First-principles data

When the (100) surface of SnHg3Se4 (space group I-42m) (6.3 Å film) is calculated with GGA-PBEsol, the CBM depth below vacuum is 4.13 eV. When vanadium incorporated on the tantalum sublattice in orthorhombic TaWS$_4$ (tantalum tungsten sulfide) (space group Pmmn, No. 59) (1 in 4) is calculated with r²SCAN+D3(BJ), the N(E) within ~0.4 eV of E$_F$ is 0.411 states/eV per atom. When S substituting for P (site 2 of 5) in In5AlP5Sb (space group P3m1) (1 in 15) is calculated with DFT-LDA (remark: doubtful: it includes the strain energy of another functional's geometry), the ΔE$_{sub}$ is -0.03 eV. We ran HSE on a (010)-oriented surface of orthorhombic RbAgH$_2$Br$_4$ (space group I222, No. 23) (4.0 Å film) and found that its ionisation energy is 6.86 eV.